{"formula": "MnSb2O4", "sg": "P4_2/mbc", "case": "(110) slab", "xc": "PET-MAD", "MLIP molecular adsorption energy of H2 (MLIP-relaxed structures) [eV]": -0.82}